DFT results

monoclinic Al5InNP3As2 (Pm, No. 6) / SOGGA11 (remark: without LO-TO splitting) / highest zone-center phonon: 538 cm⁻¹